Zr2WSi2 in P4/mbm; MS-PBEl (remark: doubtful: it includes the strain energy of another functional's geometry); E_form: -0.71 eV atom⁻¹
hexagonal Ga3PdRh2Sc3(10-10) slab in P-62m, 12.4 Å film; GGA-PBEsol; electron work function: 3.91 eV
monoclinic Ga3S2Se in Cm, 2D sheet, 2 layers; HSE06+D3(BJ); electron effective mass: 0.20 mₑ
2H-copper aluminum oxide in P63/mmc, Cu-site Rh (Rh_Cu), 5.56% Rh; HSE; computed width of the largest electronic gap close to EF: 1.531 eV; computed E_LUMO − E_HOMO: 1.202 eV
orthorhombic Pd2Sn in Pnma, Sn-site Ga (Ga_Sn), 1 in 8; GGA-PBEsol; density of states N(E) averaged over approximately EF ± 0.4 eV: 0.336 states/eV per atom
triclinic silver arsenate in P-1; DFT-LDA; computed E_LUMO − E_HOMO: 0.000 eV
hexagonal Ga2Mg5Zn in P63/mmc; r²SCAN; density of states N(E) averaged over approximately EF ± 0.4 eV: 0.250 states/eV per atom
tetragonal sodium zinc antimonide in P4/nmm, neutral interstitial Na (Na_i), under -1.5% of biaxial strain in the (001) plane, 24-atom cell, from the pure elements; GGA-PBEsol; defect formation enthalpy ΔHf: 1.08 eV